DFT results

compound & symmetry & system & method & remark & result & experiment \\
\hline
tetragonal AgAl$_{3}$Y$_{4}$ & P4/mmm, tetragonal & (110) surface, 7.5 Å film & HSE06 & - & computed E$_{gap}$ 0.00 eV & - \\
hexagonal Ge$_{2}$SiTa$_{3}$V$_{3}$ & P-62m, hexagonal & - & mBEEF & - & net magnetization 0.42 Bohr magnetons per atom & - \\
CaV4O10 & Pm & Zr substituting for V (site 1 of 4), 1 in 8 & BEEF-vdW & - & DOS within ~0.4 eV of E$_{F}$ 0.211 states/eV per atom; max. atomic spin moment m$_{s}$ 0.732 Bohr magnetons & - \\
tetragonal GaAs (gallium arsenide) & P4$_{2}$/mnm, tetragonal & (100) surface, 6.9 Å film & LDA & doubtful: it includes the strain energy of another functional's geometry & surface energy per unit area 0.54 J m-2 & GaAs (F-43m): surface energy 0.76 J/m² ((110) face, fracture surface energy) \\
tetragonal ordered Ta$_{0.5}$Nb$_{0.5}$B & P4/mmm, tetragonal & - & GGA-PBEsol & - & DOS within ~0.4 eV of E$_{F}$ 0.210 states/eV per atom; ΔH$_{mix}$ relative to TaB (Fm-3m) and NbB (Fm-3m) -1.732 meV atom⁻¹ & - \\
monoclinic MgGeO$_{3}$ (magnesium metagermanate) & P2$_{1}$/m, monoclinic & - & HSE06+D3 & - & average layer-to-layer distance 7.388 angstrom & - \\
orthorhombic Ag$_{2}$BiIn$_{3}$ & Fmm2, orthorhombic & neutral Bi on the In site (next to 4 Ag, 3 Bi and 8 In), 36-atom cell & HSE06 & - & DOS within ~0.4 eV of E$_{F}$ 0.363 states/eV per atom & - \\
orthorhombic C$_{3}$Si$_{2}$W & Imm2, orthorhombic & (010) surface, 9.6 Å film & r2SCAN+SOC & - & electron work function 5.36 eV & - \\
SrPd2P4 & I4/mmm & (100) surface, 3.4 Å film & mBEEF & doubtful: it includes the strain energy of another functional's geometry & surface energy per unit area 0.67 J m-2 & - \\
tetragonal CoRhTa$_{4}$ & P4/mcc, tetragonal & (101) surface, 5.8 Å film & r²SCAN & - & electron work function 4.23 eV & - \\
hexagonal CuGaMn & P-6m2, hexagonal & - & GGA-PBEsol & - & c$_{12}$ 111.5 GPa; c$_{13}$ 50.32 GPa; c$_{33}$ 270.2 GPa; c$_{44}$ 56.54 GPa; max. atomic spin moment m$_{s}$ 2.949 Bohr magnetons; Poisson's ratio (Voigt–Reuss–Hill average) 0.271 & - \\
tetragonal CoFeNi$_{4}$S$_{8}$ & I-4m2, tetragonal & neutral S vacancy (next to 1 Co and 3 Ni), 28-atom cell, from the pure elements & GGA-PBEsol & - & defect formation energy 2.43 eV & - \\